First-principles data

Formula, Symmetry, System, Functional, Remark, Result
CsGdTe4 (cesium gadolinium telluride), "P4/nbm, #125", -, PBEsol+U+SOC, -, maximum atom-resolved spin moment 6.870 μ_B; magnitude of the largest atomic orbital magnetic moment 0.002 μ_B
MnSb2S4, "P-1, #2", -, LDA, not the ground state, maximum atom-resolved spin moment 4.155 μ_B
Rb2OsF6 (rubidium osmium fluoride), "P-3m1, #164", -, r2SCAN+rVV10, -, maximum atom-resolved spin moment 1.192 μ_B
Sr2SnF8 (strontium tin fluoride), "C2/m, #12", "niobium-for-tin substitution, 1-in-4 replacement", PBEsol, doubtful: two programs disagree under PBEsol, maximum atom-resolved spin moment 0.534 μ_B
B2 CoSc, -, -, PBEsol+SOC, -, maximum atom-resolved spin moment 0.187 μ_B; magnitude of the largest atomic orbital magnetic moment 0.009 μ_B
MnBaP2Se8, "P-3, #147", -, HSE12s, -, maximum atom-resolved spin moment 4.104 μ_B
tetragonal antiperovskite Li2HOCl, -, "neutral lithium vacancy, 40-site supercell", r2SCAN+D3(BJ), doubtful: the result may have an error that comes from the set-up or the analysis, maximum atom-resolved spin moment 0.124 μ_B
caesium tetrachloroferrate(III), "Pnma, #62", -, rMGGAC, -, maximum atom-resolved spin moment 4.018 μ_B